Computed values

AgMgGaSe3 in Cm / r2SCAN+rVV10 / density 4.84 g/cm³ / signed distance to the hull of all other phases (positive above) 35 meV atom⁻¹ / E_coh per atom 3.48 eV/atom
Sc4Ag3Zn in P4/mmm / GGA-PBEsol / density 6.21 g/cm³ / signed distance to the hull of all other phases (positive above) -1 meV atom⁻¹ / density of states at the Fermi level 0.78 per eV per atom
terbium orthoferrite (TbFeO3) in R-3 / r2SCAN+U / density 7.08 g/cm³ / signed distance to the hull of all other phases (positive above) 157 meV atom⁻¹; vs observed: TbFeO3 (orthorhombic perovskite, Pnma): density 7.66 g/cm³
OsGa3 in P42/mnm / r2SCAN+rVV10 / density 9.38 g/cm³ / signed distance to the hull of all other phases (positive above) -113 meV atom⁻¹ / E_coh per atom 4.70 eV/atom
NbMo3 in Immm / r²SCAN / density 9.78 g/cm³ / signed distance to the hull of all other phases (positive above) 2 meV atom⁻¹ / E_coh per atom 5.92 eV/atom / density of states at the Fermi level 0.48 per eV per atom
BaCaZr2O6 in Imm2 / r²SCAN / density 5.42 g/cm³ / signed distance to the hull of all other phases (positive above) 44 meV atom⁻¹ / E_coh per atom 6.81 eV/atom
Mg4VO5 in C2/m / r2SCAN+U / density 4.00 g/cm³ / signed distance to the hull of all other phases (positive above) 4 meV atom⁻¹
TiV2Cr in Immm / r²SCAN / density 5.94 g/cm³ / signed distance to the hull of all other phases (positive above) 65 meV atom⁻¹ / E_coh per atom 4.33 eV/atom / density of states at the Fermi level 1.09 per eV per atom
La3AgSnSe7 in P63 / r2SCAN+rVV10 / density 6.24 g/cm³ / signed distance to the hull of all other phases (positive above) -18 meV atom⁻¹ / E_coh per atom 4.83 eV/atom; vs observed: density 6.29 g/cm³ (hexagonal, single crystal, X-ray density)
SrBiO2Cl in Cmcm / rev-vdW-DF2 / density 6.05 g/cm³ / signed distance to the hull of all other phases (positive above) -46 meV atom⁻¹
LaRhF6 in R-3 / r²SCAN / density 4.77 g/cm³ / signed distance to the hull of all other phases (positive above) 91 meV atom⁻¹ / E_coh per atom 4.90 eV/atom
CaAl2O4 in P21/m / r²SCAN / density 3.64 g/cm³ / signed distance to the hull of all other phases (positive above) -13 meV atom⁻¹ / E_coh per atom 6.27 eV/atom; vs observed: CaAl2O4 (P21/c): density 2.98 g/cm³ (printed as relative density)